Computed values

isolated slab with 6 metal-atom layers built from bulk P21/c ZrO₂ in the (010) orientation, with 1 HCl taken up on each face per 27 Å² cell; r²SCAN+rVV10 (remark: not checked against measurements); spacing between cation layers 1 and 2 (counted from the surface, mean of both faces) 2.617 Å; spacing between cation layers 2 and 3 (counted from the surface, mean of both faces) 2.626 Å; spacing between cation layers 3 and 4 (counted from the surface, mean of both faces) 2.613 Å
a free-standing (001) film of 4 cation layers cut from polar orthorhombic (Pca21) HfO2, polar axis c, with 2 × (O replaced by 2 F) on each face per 26 Å² cell, faces named by its polarization as cut; r²SCAN+rVV10 (remark: not checked against measurements; the film left that phase as it relaxed, and what it became depends on the search); spacing between cation layers 1 and 2 (counted from the polarization's positive face) 2.808 Å; spacing between cation layers 2 and 3 (counted from the polarization's positive face) 2.319 Å; spacing between cation layers 3 and 4 (counted from the polarization's positive face) 2.808 Å
unsupported 6-cation-layer (001) slab cleaved from ferroelectric o-Hf₀.₅Zr₀.₅O₂ (Pca21), polar axis c, Hf and Zr in alternate planes, with 3 H2O taken up on each face per 26 Å² cell, faces named by its polarization as cut; r²SCAN+rVV10 (remark: not checked against measurements; the film left that phase as it relaxed, and what it became depends on the search); spacing between cation layers 1 and 2 (counted from the polarization's positive face) 2.535 Å; spacing between cation layers 2 and 3 (counted from the polarization's positive face) 2.525 Å; spacing between cation layers 3 and 4 (counted from the polarization's positive face) 2.532 Å; spacing between cation layers 4 and 5 (counted from the polarization's positive face) 2.526 Å; spacing between cation layers 5 and 6 (counted from the polarization's positive face) 2.534 Å
self-standing TiO₂(100) film of 6 cationic layers derived from the bulk brookite structure, indexed on a 9.2 × 5.4 × 5.1 Å cell, with 1 NH3 taken up on each face per 28 Å² cell; r²SCAN+rVV10 (remark: not checked against measurements); spacing between cation layers 1 and 2 (counted from the surface, mean of both faces) 2.306 Å; spacing between cation layers 2 and 3 (counted from the surface, mean of both faces) 2.218 Å; spacing between cation layers 3 and 4 (counted from the surface, mean of both faces) 2.345 Å
free-standing α-Al₂O₃(101̄0) thin film (corundum, R3̄c, 13 cation layers), indexed on a 4.8 × 4.8 × 13.0 Å cell, bare; r²SCAN+rVV10 (remark: not checked against measurements); spacing between cation layers 1 and 2 (counted from the surface, mean of both faces) 1.373 Å; spacing between cation layers 2 and 3 (counted from the surface, mean of both faces) 1.469 Å; spacing between cation layers 3 and 4 (counted from the surface, mean of both faces) 1.326 Å; spacing between cation layers 4 and 5 (counted from the surface, mean of both faces) 1.403 Å; spacing between cation layers 5 and 6 (counted from the surface, mean of both faces) 1.360 Å; spacing between cation layers 6 and 7 (counted from the surface, mean of both faces) 1.375 Å